{"formula": "Ni₃GeS₄", "sg": "I4̄2m, no. 121", "case": "Sb substituting for Ni (site 1 of 2), 1 out of 12", "xc": "r²SCAN", "density of states within about 0.4 eV of the Fermi level [states/eV per atom]": 0.690}
{"formula": "In₂CrTeO₈", "sg": "Cmmm, no. 65", "case": "(010) surface, t_film = 6.9 Å", "xc": "r²SCAN", "electron affinity [eV]": 6.55}
{"formula": "alpha-La₂W₂O₉", "case": "Ba substituting for W (5-fold site), 1 out of 4", "xc": "r²SCAN", "remark": "doubtful", "substitution energy [eV]": 8.32}
{"formula": "ordered CdSn₀.₅Si₀.₅O₃", "sg": "R3, no. 146", "case": "neutral Cd-on-Sn antisite, cell size N_atoms = 40", "xc": "PBE0", "theoretical gap between filled and empty levels [eV]": 1.840, "net spin moment of the cell [μB]": 2, "largest spin moment on one atom [μB]": 0.296}
{"formula": "V₈Ir intermetallic", "sg": "I4/mmm, no. 139", "case": "(100) surface, t_film = 8.9 Å", "xc": "PET-OMat-S (machine-learned potential)", "surface energy [J/m²]": 2.85}
{"formula": "Ti₂V₁₀CrMo₃ intermetallic", "sg": "Pmmm, no. 47", "xc": "HSE", "theoretical band gap [eV]": 0.00}
{"formula": "nickel silver telluride (Ni₂AgTe₃)", "sg": "P3̄m1, no. 164", "case": "neutral Ni self-interstitial, 36-atom supercell, elemental reference states", "xc": "r²SCAN", "formation energy [eV]": 0.25}
{"formula": "silver gold germanide (AgAu₅Ge₂)", "sg": "Amm2, no. 38", "xc": "r²SCAN", "remark": "doubtful: it includes the strain energy of another functional's geometry", "formation energy [eV per atom]": 0.13}
{"formula": "ordered In₀.₅Al₀.₂₅Ga₀.₂₅S₀.₂₅Se₀.₇₅", "sg": "Pm, no. 6", "xc": "rev-vdW-DF2", "bulk modulus [GPa]": 27}
{"formula": "TaNbPd intermetallic", "sg": "P4/nmm, no. 129", "case": "(100) surface, t_film = 8.2 Å", "xc": "r²SCAN", "mean distance to the nearest neighbour [Å]": 2.677, "distance between the film's outermost nuclei [Å]": 6.485, "shortest distance between two atoms [Å]": 2.621}
{"formula": "Tl₂PdClBr₃", "sg": "Amm2, no. 38", "case": "neutral Tl monovacancy, 28-atom supercell, elemental reference states", "xc": "SCAN", "remark": "doubtful: it includes the strain energy of another functional's geometry", "formation energy [eV]": 2.41}
{"formula": "rubidium scandium thallium iodide (RbScTl₂I₆)", "sg": "R3, no. 146", "case": "neutral Rb-on-Tl antisite (site 1 of 2), 30-atom supercell, elemental reference states", "xc": "r²SCAN", "formation energy [eV]": -1.96}
{"formula": "calcium cobalt nickel phosphide (Ca₂CoNi₃P₄)", "sg": "P4̄m2, no. 115", "case": "neutral Ca-on-Co antisite, cell size N_atoms = 40", "xc": "r²SCAN", "density of states within about 0.4 eV of the Fermi level [states/eV per atom]": 0.416, "spin polarisation near the Fermi level [%]": -1.44, "largest spin moment on one atom [μB]": 1.217}
{"formula": "Ba3SrCd4Sb4Br4", "sg": "Pm", "xc": "PET-MAD-S 1.6 (machine-learned potential)", "elastic Debye temperature [K]": 166.7}
{"formula": "Ge₆Si₅C₃", "sg": "Cm, no. 8", "case": "N substituting for C (next to 4 Ge), 1 out of 6", "xc": "LDA", "density of states within about 0.4 eV of the Fermi level [states/eV per atom]": 0.112}
{"formula": "InAl2B2As5", "sg": "R3m", "case": "(11-20) surface, 3.8 Å film", "xc": "HSE", "theoretical smallest direct gap [eV]": 2.105}
{"formula": "ordered Sn₀.₂₅Ge₀.₇₅", "sg": "I4̄2d, no. 122", "case": "Ga substituting for Sn, 1 out of 8", "xc": "r²SCAN", "lattice constant a [Å]": 5.880, "lattice constant c [Å]": 11.71, "mean distance from the doped site to its 4 nearest neighbours [Å]": 2.481, "change in volume per atom [%]": -1.462}
{"formula": "Mg₆Pt₅Au intermetallic", "sg": "P2/m, no. 10", "case": "Ca substituting for Mg (next to 2 Au, 4 Mg and 6 Pt), 1 out of 12", "xc": "r²SCAN", "substitution energy [eV]": 0.62}
{"formula": "Co₂Cu₂Al intermetallic", "sg": "I4/mmm, no. 139", "xc": "GGA-PBEsol", "magnetic moment [μB per atom]": 0.25}
{"formula": "4Ha-tantalum diselenide", "case": "Re substituting for Ta (site 3 of 3), 1 out of 12", "xc": "optB88-vdW", "density of states within about 0.4 eV of the Fermi level [states/eV per atom]": 0.620}
{"formula": "K₂H₄CdCr₂O₁₀", "sg": "P1̄, no. 2", "case": "Cs substituting for K, Cs doping level: 25%", "xc": "HSE", "lattice constant a [Å]": 5.961, "lattice constant b [Å]": 6.663, "lattice constant c [Å]": 7.862, "mean distance from the doped site to its 9 nearest neighbours [Å]": 3.050, "change in volume per atom [%]": 3.556}
{"formula": "cesium zinc bromide (CsZnBr₃)", "sg": "C2/m, no. 12", "case": "(001) surface, t_film = 17.4 Å", "xc": "GGA-PBEsol", "electron affinity [eV]": 2.45}
{"formula": "TiW₃ intermetallic", "sg": "R3̄m, no. 166", "xc": "PET-MAD-S 1.6 (machine-learned potential)", "formation energy [eV per atom]": -0.11}
{"formula": "lithium strontium niobium oxide (Li₃SrNb₄O₁₂)", "sg": "Im3̄, no. 204", "case": "neutral O monovacancy, cell size N_atoms = 40", "xc": "AM05", "density of states within about 0.4 eV of the Fermi level [states/eV per atom]": 0.215}